Computed values

gas-phase dissociative ionization e⁻ + HfF(NMe2) → HfF + NMe2⁺ (rearranged) + 2 e⁻ by CCSD(T)//ωB97X-D3(BJ) (remark: not checked against measurements) -> minimum energy thermochemically required for the reaction at 0 K 9.73 eV
the gas-phase ion-pair formation e⁻ + Co(CO)(NO)(NMe3) → Co(CO)(NO)⁻ + NMe3⁺ + e⁻ by r²SCAN-D4//ωB97X-D3(BJ) (remark: not checked against measurements) -> minimum energy thermochemically required for the reaction at 0 K 7.40 eV
the gas-phase dissociative ionization e⁻ + Mg(EtCp)F → Mg(EtCp) + F⁺ + 2 e⁻ by r²SCAN-D4//ωB97X-D3(BJ) (remark: not checked against measurements) -> minimum energy thermochemically required for the reaction at 0 K 23.51 eV
the gas-phase dissociative electron attachment e⁻ + TeMe(NEt2) → TeMe⁻ + NEt2 by B2GP-PLYP-D3(BJ)//ωB97X-D3(BJ) (remark: not checked against measurements) -> minimum energy thermochemically required for the reaction at 0 K 0.09 eV